Simulation summary

r2SCAN run on Ba3Ca2Ge2N6 (space group C2/m, monoclinic) finished: density = 5.12 g/cm³, energy above competing phases = 30 meV/atom, cohesive energy = 4.40 eV/atom
r2SCAN run on SrHf(BO3)2 (space group R-3, rhombohedral) finished: density = 5.26 g/cm³, energy above competing phases = -18 meV/atom, cohesive energy = 6.95 eV/atom